At the DFT (r2SCAN) level, the (013) face of triclinic Fe$_4$Ni$_3$ (P$\bar{1}$, #2) shows a work function of 4.90 eV.
According to r2SCAN+rVV10, the (100) face of orthorhombic BiRhTe (Pca2$_1$, #29) has a work function of 4.63 eV.
According to DFT (r2SCAN), the (011) face of orthorhombic MgRh$_2$P (Pnma, #62) has a work function of 4.17 eV.
At the DFT (r2SCAN) level, the (112) surface of BaAu4Al4 (I4/m) shows a work function of 3.72 eV.
At the DFT (r2SCAN) level, the (211) face of B2 YRh (Pm$\bar{3}$m, #221) shows a work function of 3.20 eV.
At the r2SCAN+rVV10 level, the (011) face of orthorhombic TlSn$_2$Te$_3$ (Immm, #71) shows a work function of 4.25 eV.
According to DFT (r2SCAN), the (2$\bar{2}$1) face of triclinic Ti$_4$Ir$_3$ (P$\bar{1}$, #2) has a work function of 4.34 eV.
According to DFT (r2SCAN), the (111) face of tetragonal Rh$_4$ZnSi$_2$ (P4/mmm, #123) has a work function of 4.60 eV.
At the DFT (r2SCAN) level, the (111) face of orthorhombic Ca$_2$NiRh$_4$B$_4$ (Fmmm, #69) (treated as non-magnetic) shows a work function of 3.36 eV.
At the DFT (r2SCAN) level, the (107) surface of Tb2Mg (I4/mmm) shows a work function of 3.13 eV.
At the DFT (r2SCAN) level, the (31$\bar{1}$) face of monoclinic Ti$_2$Nb$_2$C$_3$ (C2/m, #12) shows a work function of 3.97 eV.
According to DFT (r2SCAN), the (110) face of cubic Rh$_2$TaGa (Fm$\bar{3}$m, #225) has a work function of 4.64 eV.
According to DFT (r2SCAN), the (112) surface of NbCuGe (Pnma) has a work function of 4.66 eV.
At the DFT (r2SCAN) level, the (001) face of monoclinic Pd$_8$Ge$_2$Si (C2/m, #12) shows a work function of 4.64 eV.
According to DFT (r2SCAN), the (221) face of cubic Os$_2$TaAl (Fm$\bar{3}$m, #225) has a work function of 4.60 eV.
At the r2SCAN+rVV10 level, the (10-14) surface of Fe5Co2 (R-3m) shows a work function of 4.20 eV.